First-principles data

the splitting of surface-bound C2H2 into 2 surface-bound CH fragments on rhodium(111) with a pre-existing oxygen coverage of 11.9 atoms per nm² (1.01 nm² cell) was studied in harmonic transition-state theory on optB88-vdW//rev-vdW-DF2 (remark: the same calculation in rev-vdW-DF2 missed its lab check on clean surfaces' barriers; the layer rearranges into a higher form than its reference, and a lower one may exist; any barrier to entering the layer is left out), where its decadic logarithm of the reactive sticking coefficient at 300 °C in the absence of blocking by the layer equals -5.4.
Within harmonic transition-state theory on RPBE//rev-vdW-DF2, the reaction SiH3OC(CH3)(CHC(CH3)(O))* → acac* + SiH3* on Ir(211) (acac: acetylacetonate) (remark: the path may rise further; the barrier may be far too high, as the path may not begin at the reactant's lowest pose; it probably has a faster way to split; only an estimate, as no saddle converged; a reactant or product has no intact minimum; further bonds break past the saddle) is found to have a log10 of the reaction probability per incident gas molecule at 300 °C of -0.6.
the reaction CH3CH2OH* → CH3CH2O* + H* on Mo(110) precovered with 5.3 Br per nm² (1.12 nm² cell) was studied in harmonic transition-state theory on r2SCAN+rVV10//rev-vdW-DF2 (remark: the same calculation in rev-vdW-DF2 missed its lab check on clean surfaces' barriers; the layer rearranges into a higher form than its reference, and a lower one may exist; any barrier to entering the layer is left out), where its decadic logarithm of the reactive sticking coefficient at 300 °C in the absence of blocking by the layer equals -0.2.
the reaction Ru(C6H6)(chd)* → Ru(cyclo[CCHCHCHCHCH])(chd)* + H* on Ru(0001) precovered with 2.5 CN per nm² (1.59 nm² cell, chd: 1,3-cyclohexadiene) was studied in harmonic transition-state theory on RPBE//rev-vdW-DF2 (remark: any barrier to entering the layer is left out), where its decadic logarithm of the reactive sticking coefficient at 300 °C in the absence of blocking by the layer equals -10.5.
the surface reaction ScCl3(ads) → ScCl2(ads) + Cl(ads) on Al/Sc-terminated Al3Sc(111) with 10.3 Sc adatoms per nm² (1.16 nm² cell) was studied in harmonic transition-state theory on RPBE//rev-vdW-DF2 (remark: may be too fast, as any rise to the separated fragments isn't counted), where its log10 of the reaction probability per incident gas molecule at 300 °C equals 0.0.
the reaction AlClI2* → AlClI* + I* on Al/Co-terminated CoAl(110) was studied in harmonic transition-state theory on RPBE//rev-vdW-DF2, where its log10 of the reaction probability per incident gas molecule at 300 °C equals 0.0.
Within harmonic transition-state theory on rev-vdW-DF2, the reaction AlH3(N(CH3)3)* → AlH3* + N(CH3)3* on Al-terminated θ-CuAl2(001) precovered with 8.2 Cl per nm² (1.46 nm² cell) (remark: this method missed its lab check on clean surfaces' barriers; the surface itself rearranges; any barrier to entering the layer is left out; no saddle, and the path may rise further; may be too fast, as any rise to the separated fragments isn't counted) is found to have a decadic logarithm of the reactive sticking coefficient at 300 °C in the absence of blocking by the layer of 0.0.
Within harmonic transition-state theory on RPBE//rev-vdW-DF2, the surface step Si3H8(ads) → SiH3SiH2SiH2(ads) + H(ads) on CsCl-structured RuSi(110) with mixed Ru/Si termination (remark: the surface itself rearranges; it probably has a faster way to split) is found to have a log10 of the reaction probability per incident gas molecule at 300 °C of 0.0.
Within harmonic transition-state theory on RPBE//rev-vdW-DF2, the reaction H2O* → OH* + H* on Al/Ni-terminated NiAl(110) precovered with 10.7 O per nm² (0.94 nm² cell) (remark: the barrier may be too high, as the path starts above the reactants' lowest state; the surface itself rearranges; any barrier to entering the layer is left out) is found to have a decadic logarithm of the reactive sticking coefficient at 300 °C in the absence of blocking by the layer of -6.1.